Relaxed structures from a DFT study of N at the coincidence interface of Cu(001) with TiN(001)

They can include metastable forms and reference structures, such as a clean host or a free molecule. Learned potentials proposed many of the starting structures, and made any amorphous part.

A periodic cell (Cu104N37Ti36), relaxed in r2SCAN with the first 31 atoms held:
177
Lattice="-7.5849 5.0566 0 -5.0566 -7.5849 0 3.7924 -2.5283 23.6599" pbc="T T T"
Ti -2.956 -7.203 19.231
Ti -5.434 -5.484 19.231
N -3.381 -5.057 19.236
Ti -1.305 -4.626 19.229
Ti -8.009 -3.838 19.235
Ti -3.754 -2.96 19.229
N -1.678 -2.529 19.236
Ti 0.374 -2.102 19.231
N 2.525 -1.682 19.234
Ti -2.104 -0.383 19.231
N -0.001 -0.001 19.191
Ti -4.635 1.309 19.235
N -2.529 1.681 19.234
N -0.866 -6.723 19.313
N 0.861 -4.191 19.315
N -5.921 -3.395 19.315
Ti -6.322 -1.265 19.269
N -4.193 -0.863 19.313
Cu -1.182 -6.408 21.412
Cu 1.172 -3.877 21.412
Cu -6.232 -3.709 21.412
Cu -3.877 -1.178 21.412
Cu -6.346 -6.317 21.674
Cu -3.788 -6.297 21.678
Cu -1.272 -1.289 21.678
Cu 1.286 -1.269 21.674
Cu -1.25 -8.886 21.751
Cu -3.756 -3.778 21.751
Cu -1.303 -3.808 21.751
Cu -3.809 1.3 21.751
Cu -6.322 -1.265 21.855
Cu -10.119 -3.762 1.548
Cu -7.595 -3.753 1.548
Cu -5.054 1.299 1.548
Cu -2.529 1.308 1.545
Cu -5.073 -6.288 1.554
Cu -5.056 -3.767 1.565
Cu -2.533 -3.755 1.557
Cu -10.108 -1.221 1.564
Cu -7.587 -1.239 1.555
Cu -5.062 -1.214 1.553
Cu -2.543 -1.232 1.566
Cu -7.593 1.314 1.563
Cu -7.578 3.835 1.553
Cu -8.852 -5.002 3.346
Cu -6.332 -5 3.344
Cu -11.378 -2.469 3.344
Cu -8.856 -2.481 3.347
Cu -6.323 -2.472 3.345
Cu -3.804 -2.473 3.348
Cu -1.268 -2.465 3.349
Cu -8.848 0.055 3.341
Cu -6.326 0.056 3.344
Cu -3.793 0.064 3.347
Cu -1.275 0.054 3.345
Cu -6.322 2.583 3.342
Cu -3.8 -5.007 3.352
Cu -5.072 -6.251 5.132
Cu -10.118 -3.728 5.134
Cu -7.587 -3.723 5.138
Cu -5.071 -3.724 5.135
Cu -2.531 -3.718 5.118
Cu -10.114 -1.19 5.131
Cu -7.592 -1.195 5.127
Cu -5.059 -1.183 5.131
Cu -2.539 -1.186 5.139
Cu -0.005 -1.184 5.128
Cu -7.586 1.338 5.126
Cu -5.06 1.341 5.135
Cu -2.533 1.344 5.141
Cu -3.792 -7.497 6.909
Cu -8.856 -4.957 6.949
Cu -6.321 -4.968 6.947
Cu -3.798 -4.968 6.914
Cu -3.804 -2.45 6.903
Cu -8.852 -2.443 6.922
Cu -6.327 -2.425 6.922
Cu -1.261 -2.439 6.92
Cu -8.847 0.1 6.912
Cu -6.331 0.09 6.925
Cu -3.807 0.109 6.934
Cu -1.277 0.088 6.94
Cu -6.341 2.618 6.92
Cu -5.023 -6.245 8.696
Cu -2.491 -6.217 8.69
Cu -10.167 -3.679 8.73
Cu -7.575 -3.652 8.709
Cu -5.045 -3.652 8.731
Cu -2.536 -3.707 8.693
Cu -5.054 -1.181 8.718
Cu -2.571 -1.188 8.663
Cu 0.016 -1.16 8.733
Cu -7.596 -1.111 8.723
Cu -5.113 1.391 8.701
Cu -2.538 1.39 8.745
Cu -7.613 1.376 8.757
Cu -3.736 -5.006 10.344
Cu -8.806 -2.368 10.409
Cu -1.401 -2.393 10.351
Cu -3.824 -0.036 10.446
Cu -6.307 0.166 10.43
Cu -9.078 -4.861 10.484
Cu -6.195 -4.802 10.519
Cu -6.331 -2.305 10.523
Cu -1.154 0.067 10.474
Cu -3.666 -7.456 10.624
Cu -1.243 -4.858 10.827
Cu -3.848 -2.606 10.833
Cu -6.581 2.695 10.779
N -2.564 1.456 10.863
Ti -2.544 1.634 12.749
N -1.26 -4.679 12.925
N -3.8 -2.959 12.928
N 0.445 -2.145 12.935
N -2.966 -7.204 12.956
N -5.484 -5.512 13.015
Ti -3.368 -5.123 12.963
Ti -10.08 -4.215 13.011
N -8 -3.83 13.029
Ti -5.902 -3.422 13.019
Ti -1.705 -2.532 12.969
Ti -8.372 -1.718 12.987
N -6.319 -1.299 12.999
Ti -4.269 -0.856 13.03
N -2.1 -0.465 13.042
Ti -0.011 -0.04 13.013
Ti -6.739 0.826 12.996
N -4.635 1.228 13.055
N -3.372 -5.081 15.007
N -1.689 -2.552 15.011
N -8.424 -1.712 15.039
N 0.003 -0.027 15.025
N -6.742 0.823 15.044
N -5.058 3.353 15.037
Ti -2.937 -7.171 15.066
Ti -5.504 -5.508 15.075
Ti -1.267 -4.662 15.065
Ti -7.996 -3.842 15.085
N -5.895 -3.393 15.054
Ti -3.781 -2.982 15.062
Ti 0.415 -2.143 15.062
Ti -6.333 -1.279 15.1
N -4.222 -0.868 15.058
Ti -2.12 -0.414 15.082
Ti -4.61 1.252 15.085
N -2.529 1.662 15.058
Ti -3.365 -5.068 17.146
Ti -1.688 -2.54 17.146
Ti 2.527 -1.696 17.148
Ti -0.003 -0.011 17.147
N -2.948 -7.175 17.19
Ti -0.839 -6.749 17.174
N -5.475 -5.487 17.196
N -1.264 -4.646 17.187
Ti 0.835 -4.227 17.175
N -8.004 -3.802 17.209
Ti -5.902 -3.38 17.171
N -3.795 -2.959 17.192
N 0.418 -2.118 17.187
N -6.322 -1.274 17.234
Ti -4.219 -0.854 17.175
N -2.111 -0.43 17.198
N -4.639 1.254 17.212
Ti -2.524 1.675 17.187
Cu -5.06 -7.566 23.422
Cu -0.004 -7.591 23.436
Cu -2.515 -7.543 23.394
Cu -2.511 -5.068 23.442
Cu -7.553 -5.016 23.434
Cu -5.084 -5.026 23.397
Cu -0.027 -5.041 23.433
Cu -5.032 -2.507 23.434
Cu -2.553 -2.478 23.437
Cu 0.02 -2.524 23.398
Cu 2.494 -2.531 23.436
Cu -5.066 0.045 23.433
Cu -2.544 -0.005 23.399

A periodic cell (Cu105N37Ti36), relaxed in r2SCAN with the first 31 atoms held:
178
Lattice="-7.5849 5.0566 0 -5.0566 -7.5849 0 3.7924 -2.5283 23.6599" pbc="T T T"
Ti -2.956 -7.203 19.231
Ti -5.434 -5.484 19.231
N -3.381 -5.057 19.236
Ti -1.305 -4.626 19.229
Ti -8.009 -3.838 19.235
Ti -3.754 -2.96 19.229
N -1.678 -2.529 19.236
Ti 0.374 -2.102 19.231
N 2.525 -1.682 19.234
Ti -2.104 -0.383 19.231
N -0.001 -0.001 19.191
Ti -4.635 1.309 19.235
N -2.529 1.681 19.234
N -0.866 -6.723 19.313
N 0.861 -4.191 19.315
N -5.921 -3.395 19.315
Ti -6.322 -1.265 19.269
N -4.193 -0.863 19.313
Cu -1.182 -6.408 21.412
Cu 1.172 -3.877 21.412
Cu -6.232 -3.709 21.412
Cu -3.877 -1.178 21.412
Cu -6.346 -6.317 21.674
Cu -3.788 -6.297 21.678
Cu -1.272 -1.289 21.678
Cu 1.286 -1.269 21.674
Cu -1.25 -8.886 21.751
Cu -3.756 -3.778 21.751
Cu -1.303 -3.808 21.751
Cu -3.809 1.3 21.751
Cu -6.322 -1.265 21.855
Cu -5.054 -6.315 1.537
Cu -10.104 -3.786 1.528
Cu -7.578 -3.778 1.529
Cu -2.516 -3.781 1.545
Cu -7.571 -1.265 1.541
Cu -5.045 -1.241 1.541
Cu -5.037 1.271 1.529
Cu -2.513 1.281 1.528
Cu -7.563 3.809 1.534
Cu -5.037 -3.792 1.551
Cu -2.527 -1.26 1.552
Cu -10.089 -1.245 1.551
Cu -7.579 1.286 1.551
Cu -8.829 -5.04 3.312
Cu -6.309 -5.042 3.312
Cu -3.772 -5.046 3.33
Cu -11.353 -2.509 3.319
Cu -8.836 -2.522 3.326
Cu -6.302 -2.512 3.32
Cu -3.776 -2.509 3.334
Cu -1.245 -2.502 3.33
Cu -8.824 0.015 3.33
Cu -6.3 0.018 3.321
Cu -3.765 0.026 3.327
Cu -1.25 0.013 3.322
Cu -6.296 2.546 3.309
Cu -5.045 -6.301 5.094
Cu -10.091 -3.797 5.107
Cu -7.562 -3.789 5.101
Cu -5.052 -3.782 5.093
Cu -2.499 -3.766 5.094
Cu -10.093 -1.255 5.113
Cu -7.556 -1.25 5.095
Cu -5.026 -1.231 5.097
Cu -2.494 -1.226 5.127
Cu 0.039 -1.239 5.094
Cu -7.538 1.3 5.092
Cu -5.026 1.305 5.098
Cu -2.503 1.306 5.11
Cu -3.78 -2.524 6.847
Cu -8.799 0.052 6.844
Cu -3.771 -7.624 6.882
Cu -6.314 -5.022 6.946
Cu -3.805 -5.042 6.854
Cu -8.814 -2.547 6.85
Cu -6.278 -2.513 6.872
Cu -1.166 -2.484 6.872
Cu -6.285 0.046 6.864
Cu -3.774 0.079 6.874
Cu -1.206 0.088 6.9
Cu -8.833 -5.022 6.968
Cu -6.265 2.55 6.962
Cu -2.488 -6.37 8.464
Cu -2.487 -3.756 8.541
Cu -2.493 -1.18 8.46
Cu -5.009 -1.321 8.646
Cu -7.526 -1.151 8.573
Cu -4.977 -6.298 8.705
Cu -7.563 -3.661 8.662
Cu 0.09 -1.225 8.748
Cu -5.067 1.208 8.685
Cu -5 -3.81 8.769
Cu -7.589 1.345 8.818
Cu -2.537 1.404 8.844
Cu -10.015 -3.921 9.067
Cu -3.354 -5.127 10.256
Cu -1.675 -2.348 10.285
Cu -6.334 -2.481 10.405
Cu -8.845 -1.94 10.356
Cu -3.667 -0.412 10.396
Cu -6.298 -0.044 10.413
Cu -1.142 0.016 10.453
Cu -3.694 -7.486 10.597
Cu -5.671 -5.087 10.89
N -2.555 1.462 10.868
Cu -1.08 -4.595 10.986
Cu -8.09 -4.079 11.012
Cu -3.966 -2.873 10.957
Cu 0.63 -2.307 10.959
Cu -4.721 1.692 11.037
Ti -2.521 1.584 12.779
Ti -3.379 -5.102 12.947
N -2.979 -7.181 12.961
N -5.501 -5.485 12.989
N -1.268 -4.647 12.985
Ti -10.136 -4.144 13.035
N -8.026 -3.81 13.021
Ti -5.924 -3.35 13.039
N -3.817 -2.95 12.977
Ti -1.712 -2.501 12.962
N 0.419 -2.117 12.989
Ti -8.389 -1.683 12.968
N -6.33 -1.272 13.014
Ti -4.28 -0.864 13.025
N -2.112 -0.45 13.044
Ti -0.015 -0.023 13.018
Ti -6.739 0.815 13.016
N -4.642 1.251 13.039
N -3.384 -5.066 15.009
N -1.699 -2.536 15.02
N -8.435 -1.694 15.042
N -0.007 -0.007 15.032
N -5.07 3.371 15.046
Ti -2.943 -7.145 15.081
Ti -5.514 -5.486 15.079
Ti -1.279 -4.643 15.07
Ti -8.011 -3.835 15.086
N -5.908 -3.377 15.064
Ti -3.789 -2.972 15.073
Ti 0.401 -2.128 15.077
Ti -6.344 -1.265 15.118
N -4.23 -0.855 15.061
Ti -2.132 -0.408 15.1
N -6.749 0.837 15.057
Ti -4.614 1.272 15.089
N -2.535 1.674 15.056
N -2.952 -7.167 17.194
Ti -0.843 -6.742 17.184
N -5.48 -5.48 17.191
Ti -3.37 -5.066 17.154
N -1.269 -4.639 17.191
Ti 0.834 -4.224 17.182
N -8.009 -3.795 17.203
Ti -5.908 -3.372 17.174
N -3.8 -2.954 17.195
Ti -1.695 -2.529 17.16
N 0.413 -2.112 17.192
Ti 2.523 -1.686 17.151
N -6.327 -1.268 17.24
Ti -4.224 -0.848 17.181
N -2.115 -0.425 17.202
Ti -0.007 -0.002 17.151
N -4.642 1.261 17.206
Ti -2.527 1.675 17.186
Cu -5.051 -7.58 23.413
Cu -2.506 -7.555 23.387
Cu 0.008 -7.606 23.427
Cu -2.5 -5.082 23.431
Cu -0.02 -5.054 23.426
Cu -7.544 -5.027 23.425
Cu -5.075 -5.037 23.391
Cu -5.024 -2.519 23.426
Cu -2.545 -2.493 23.432
Cu 0.028 -2.539 23.388
Cu 2.499 -2.545 23.427
Cu -5.056 0.03 23.426
Cu -2.539 -0.019 23.39

A periodic cell (Cu104N37Ti36), relaxed in r2SCAN with the first 31 atoms held:
177
Lattice="-7.5849 5.0566 0 -5.0566 -7.5849 0 3.7924 -2.5283 23.6599" pbc="T T T"
Ti -2.956 -7.203 19.231
Ti -5.434 -5.484 19.231
N -3.381 -5.057 19.236
Ti -1.305 -4.626 19.229
Ti -8.009 -3.838 19.235
Ti -3.754 -2.96 19.229
N -1.678 -2.529 19.236
Ti 0.374 -2.102 19.231
N 2.525 -1.682 19.234
Ti -2.104 -0.383 19.231
N -0.001 -0.001 19.191
Ti -4.635 1.309 19.235
N -2.529 1.681 19.234
N -0.866 -6.723 19.313
N 0.861 -4.191 19.315
N -5.921 -3.395 19.315
Ti -6.322 -1.265 19.269
N -4.193 -0.863 19.313
Cu -1.182 -6.408 21.412
Cu 1.172 -3.877 21.412
Cu -6.232 -3.709 21.412
Cu -3.877 -1.178 21.412
Cu -6.346 -6.317 21.674
Cu -3.788 -6.297 21.678
Cu -1.272 -1.289 21.678
Cu 1.286 -1.269 21.674
Cu -1.25 -8.886 21.751
Cu -3.756 -3.778 21.751
Cu -1.303 -3.808 21.751
Cu -3.809 1.3 21.751
Cu -6.322 -1.265 21.855
Cu -5.067 -6.306 1.56
Cu -10.119 -3.778 1.555
Cu -7.592 -3.768 1.555
Cu -5.052 -3.783 1.574
Cu -2.531 -3.776 1.569
Cu -7.587 -1.255 1.57
Cu -2.543 -1.253 1.573
Cu -10.104 -1.238 1.577
Cu -5.062 -1.233 1.562
Cu -7.595 1.291 1.576
Cu -5.056 1.28 1.555
Cu -2.529 1.289 1.55
Cu -7.577 3.815 1.561
Cu -8.851 -5.025 3.349
Cu -6.328 -5.028 3.347
Cu -1.273 0.027 3.349
Cu -3.797 -5.034 3.371
Cu -11.376 -2.495 3.357
Cu -8.856 -2.508 3.366
Cu -6.32 -2.5 3.359
Cu -3.799 -2.5 3.363
Cu -1.27 -2.495 3.364
Cu -8.851 0.027 3.374
Cu -6.325 0.031 3.363
Cu -3.792 0.039 3.356
Cu -6.319 2.555 3.35
Cu -5.082 -6.285 5.142
Cu -10.117 -3.777 5.148
Cu -7.576 -3.767 5.149
Cu -7.578 -1.237 5.15
Cu -5.05 -1.221 5.142
Cu -0.004 -1.226 5.133
Cu -7.576 1.311 5.149
Cu -5.073 -3.756 5.151
Cu -2.539 -3.744 5.156
Cu -10.123 -1.237 5.168
Cu -2.533 -1.21 5.154
Cu -5.052 1.312 5.153
Cu -2.535 1.319 5.15
Cu -3.832 -7.605 6.921
Cu -3.858 -5.03 6.926
Cu -8.831 -2.539 6.902
Cu -3.806 -2.469 6.941
Cu -1.242 -2.441 6.941
Cu -6.303 0.042 6.931
Cu -8.842 0.068 6.905
Cu -3.785 0.089 6.945
Cu -1.277 0.096 6.949
Cu -8.843 -5.002 7.006
Cu -6.357 -5.007 6.996
Cu -6.289 -2.48 6.97
Cu -6.315 2.58 6.974
Cu -2.544 -6.39 8.495
Cu -2.548 -3.729 8.612
Cu -7.588 -3.641 8.741
Cu -7.586 -1.131 8.667
Cu -2.526 -1.069 8.665
Cu -5.067 1.296 8.676
Cu -5.129 -6.319 8.789
Cu -5.061 -3.83 8.825
Cu -4.961 -1.235 8.774
Cu 0.01 -1.197 8.789
Cu -7.596 1.344 8.777
Cu -10.057 -3.921 9.096
Cu -2.592 1.504 9.11
Cu -3.394 -5.183 10.277
Cu -1.502 -2.436 10.287
Cu -8.932 -2.052 10.394
Cu -6.306 0.091 10.422
Cu -3.828 -7.514 10.55
Cu -6.336 -2.427 10.486
Cu -1.365 -0.044 10.662
N -4.721 -1.084 10.761
Cu -3.849 -2.938 10.882
Cu 0.827 -2.412 10.89
Cu -5.702 -5.233 10.962
Cu -1.092 -4.701 10.967
Cu -4.431 1.561 10.994
Cu -7.963 -4.15 11.055
Ti -4.326 -0.89 12.563
N -2.101 -0.434 12.89
Ti -5.02 -7.599 12.985
N -2.95 -7.183 12.979
N -5.482 -5.478 12.979
Ti -3.361 -5.113 12.953
N -1.25 -4.651 12.971
Ti -10.115 -4.144 12.996
N -8.013 -3.814 13.017
N -3.805 -2.945 12.972
Ti -1.694 -2.497 12.964
N 0.446 -2.139 12.951
Ti -8.396 -1.703 12.995
Ti -6.739 0.815 13.035
N -4.611 1.205 12.972
Ti -2.509 1.585 13.01
Ti -5.909 -3.376 13.059
N -6.342 -1.292 13.07
N -3.37 -5.06 15.011
N -1.685 -2.536 15.01
N -0.003 -0.016 15.012
N -2.524 1.665 15.032
N -5.057 3.351 15.021
Ti -2.94 -7.169 15.089
Ti -5.463 -5.497 15.065
Ti -1.277 -4.647 15.063
Ti -8.017 -3.813 15.075
N -5.899 -3.388 15.068
Ti -3.788 -2.913 15.066
Ti 0.426 -2.114 15.057
N -8.423 -1.695 15.052
Ti -6.286 -1.266 15.122
N -4.214 -0.857 15.075
Ti -2.15 -0.451 15.067
N -6.742 0.835 15.06
Ti -4.617 1.21 15.059
Ti -1.693 -2.525 17.14
Ti 2.525 -1.686 17.147
Ti 0 -0.006 17.148
Ti -2.528 1.67 17.146
N -2.948 -7.17 17.195
Ti -0.842 -6.747 17.187
N -5.474 -5.483 17.186
Ti -3.364 -5.07 17.151
N -1.262 -4.638 17.19
Ti 0.844 -4.223 17.172
N -8.004 -3.798 17.2
Ti -5.898 -3.374 17.173
N -3.793 -2.953 17.19
N 0.417 -2.113 17.183
N -6.319 -1.268 17.241
Ti -4.219 -0.848 17.218
N -2.112 -0.426 17.183
N -4.637 1.255 17.193
Cu -5.06 -7.574 23.428
Cu -2.515 -7.552 23.401
Cu 0 -7.6 23.44
Cu -2.511 -5.076 23.444
Cu -0.027 -5.051 23.436
Cu -7.553 -5.025 23.439
Cu -5.082 -5.033 23.403
Cu -5.032 -2.516 23.438
Cu -2.553 -2.489 23.442
Cu 0.02 -2.533 23.401
Cu 2.494 -2.542 23.441
Cu -5.063 0.033 23.44
Cu -2.546 -0.016 23.403

A periodic cell (Cu105N37Ti36), relaxed in r2SCAN with the first 31 atoms held:
178
Lattice="-7.5849 5.0566 0 -5.0566 -7.5849 0 3.7924 -2.5283 23.6599" pbc="T T T"
Ti -2.956 -7.203 19.231
Ti -5.434 -5.484 19.231
N -3.381 -5.057 19.236
Ti -1.305 -4.626 19.229
Ti -8.009 -3.838 19.235
Ti -3.754 -2.96 19.229
N -1.678 -2.529 19.236
Ti 0.374 -2.102 19.231
N 2.525 -1.682 19.234
Ti -2.104 -0.383 19.231
N -0.001 -0.001 19.191
Ti -4.635 1.309 19.235
N -2.529 1.681 19.234
N -0.866 -6.723 19.313
N 0.861 -4.191 19.315
N -5.921 -3.395 19.315
Ti -6.322 -1.265 19.269
N -4.193 -0.863 19.313
Cu -1.182 -6.408 21.412
Cu 1.172 -3.877 21.412
Cu -6.232 -3.709 21.412
Cu -3.877 -1.178 21.412
Cu -6.346 -6.317 21.674
Cu -3.788 -6.297 21.678
Cu -1.272 -1.289 21.678
Cu 1.286 -1.269 21.674
Cu -1.25 -8.886 21.751
Cu -3.756 -3.778 21.751
Cu -1.303 -3.808 21.751
Cu -3.809 1.3 21.751
Cu -6.322 -1.265 21.855
Cu -5.023 -6.31 1.539
Cu -10.072 -3.782 1.529
Cu -7.545 -3.772 1.529
Cu -2.483 -3.774 1.545
Cu -7.538 -1.259 1.541
Cu -10.056 -1.239 1.549
Cu -5.013 -1.235 1.541
Cu -5.006 1.275 1.53
Cu -2.483 1.285 1.527
Cu -7.532 3.815 1.536
Cu -5.005 -3.784 1.552
Cu -2.497 -1.254 1.554
Cu -7.548 1.289 1.553
Cu -8.78 -5.031 3.312
Cu -6.263 -5.032 3.311
Cu -3.724 -5.033 3.326
Cu -11.304 -2.501 3.316
Cu -8.785 -2.514 3.325
Cu -6.253 -2.502 3.323
Cu -3.731 -2.499 3.336
Cu -1.199 -2.494 3.332
Cu -8.777 0.02 3.333
Cu -6.253 0.025 3.324
Cu -3.72 0.035 3.329
Cu -1.205 0.021 3.325
Cu -6.249 2.55 3.309
Cu -4.977 -6.28 5.078
Cu -10.022 -3.786 5.101
Cu -7.495 -3.771 5.104
Cu -4.99 -3.765 5.098
Cu -2.443 -3.756 5.096
Cu -10.027 -1.245 5.111
Cu -7.492 -1.239 5.108
Cu -4.968 -1.221 5.104
Cu -2.437 -1.217 5.133
Cu 0.104 -1.235 5.087
Cu -7.481 1.301 5.094
Cu -4.963 1.315 5.101
Cu -2.444 1.322 5.114
Cu -3.69 -7.61 6.861
Cu -6.244 -5.004 6.944
Cu -3.731 -5.038 6.858
Cu -8.735 -2.544 6.855
Cu -6.198 -2.497 6.899
Cu -3.708 -2.513 6.867
Cu -1.095 -2.484 6.865
Cu -8.745 0.062 6.856
Cu -6.205 0.073 6.879
Cu -3.693 0.096 6.874
Cu -1.109 0.115 6.86
Cu -6.179 2.562 6.948
Cu -8.743 -5 6.978
Cu -2.352 -1.135 8.418
Cu -2.413 -6.398 8.476
Cu -2.439 -3.75 8.576
Cu -7.45 -1.133 8.551
Cu -4.896 -6.301 8.693
Cu -7.49 -3.648 8.704
Cu -4.896 -1.271 8.651
Cu 0.219 -1.22 8.721
Cu -4.928 1.256 8.677
Cu -4.948 -3.83 8.763
Cu -7.521 1.368 8.794
Cu -2.376 1.507 8.963
Cu -9.923 -3.93 9.14
Cu -3.33 -5.181 10.25
Cu -1.579 -2.307 10.263
Cu -3.333 -0.198 10.336
Cu -6.255 -2.482 10.415
Cu -8.722 -1.911 10.356
Cu -0.949 0.018 10.418
Cu -6.294 0.055 10.401
Cu -3.526 -7.51 10.732
Cu -5.684 -5.139 10.899
N -4.832 -1.18 10.932
Cu -1.08 -4.559 10.978
Cu -7.994 -4.081 11.049
Cu -3.846 -2.982 10.951
Cu 0.694 -2.317 10.96
Cu -4.612 1.771 11.021
Ti -4.33 -0.882 12.759
N -3.001 -7.184 12.947
N -5.527 -5.483 12.954
Ti -3.403 -5.094 12.957
N -1.285 -4.645 12.981
Ti -10.148 -4.144 13.02
N -8.049 -3.801 13.017
N -3.829 -2.966 13.017
Ti -1.719 -2.503 12.996
N 0.402 -2.131 12.991
Ti -8.419 -1.682 12.986
N -2.151 -0.446 12.989
Ti -0.041 -0.017 12.978
Ti -6.761 0.813 13.048
N -4.665 1.23 12.998
Ti -2.55 1.582 12.997
Ti -5.953 -3.369 13.053
N -6.392 -1.284 13.113
N -3.399 -5.065 15.014
N -1.71 -2.539 15.03
N -0.031 -0.01 15.016
N -2.553 1.67 15.03
N -5.083 3.36 15.039
Ti -2.973 -7.165 15.083
Ti -5.497 -5.497 15.06
Ti -1.301 -4.651 15.075
Ti -8.042 -3.804 15.077
N -5.928 -3.389 15.07
Ti -3.816 -2.933 15.087
Ti 0.398 -2.106 15.073
N -8.456 -1.692 15.054
Ti -6.326 -1.27 15.138
N -4.247 -0.856 15.071
Ti -2.171 -0.445 15.09
N -6.768 0.838 15.072
Ti -4.648 1.236 15.076
N -2.962 -7.169 17.191
Ti -0.856 -6.746 17.194
N -5.486 -5.482 17.186
Ti -3.377 -5.071 17.152
N -1.275 -4.638 17.195
Ti 0.832 -4.224 17.183
N -8.016 -3.797 17.201
Ti -5.913 -3.375 17.18
N -3.806 -2.955 17.198
Ti -1.706 -2.526 17.151
N 0.406 -2.111 17.19
Ti 2.515 -1.683 17.152
N -6.334 -1.268 17.248
Ti -4.232 -0.848 17.217
N -2.124 -0.425 17.196
Ti -0.013 -0.001 17.154
N -4.649 1.257 17.201
Ti -2.54 1.673 17.152
Cu -5.036 -7.577 23.415
Cu -2.492 -7.552 23.389
Cu 0.023 -7.604 23.429
Cu -2.484 -5.082 23.428
Cu -7.528 -5.023 23.423
Cu -5.059 -5.035 23.393
Cu -0.002 -5.048 23.427
Cu -5.007 -2.512 23.424
Cu -2.529 -2.492 23.433
Cu 0.044 -2.537 23.386
Cu 2.516 -2.542 23.431
Cu -5.039 0.031 23.426
Cu -2.524 -0.017 23.392
